formula & symmetry & case & method & remark & volume [Å³/atom] \\
\hline
La$_{3}$Pd$_{2}$Ge$_{4}$ & C2/m & +0.5% uniaxial strain along [010] & PBEsol & - & 22.5 \\
Fe3Cu5 & P2/m & - & MACE-MPA-0 (machine-learned potential) & - & 12.1 \\
Al4B3Sb7 & Imm2 & - & PET-OMat-S (machine-learned potential) & - & 24.8 \\
BeHg$_{4}$Se$_{5}$ & I-4 & -0.8% biaxial strain in the (100) plane & r2SCAN & - & 26.4 \\
ZrVNi$_{2}$Ge$_{4}$ & P4mm & - & SevenNet-l3i5 (machine-learned potential) & - & 15.0 \\
Ca$_{3}$GeSe$_{4}$ & P4/mmm & - & MACE-MPA-0 (machine-learned potential) & - & 25.8 \\
CsBi$_{2}$NbSe$_{6}$ & C2/m & - & PBEsol & - & 32.4 \\
Mn$_{5}$Ir$_{4}$ & I4/mmm & at 6 GPa & MACE-MPA-0 (machine-learned potential) & not the ground state & 12.4 \\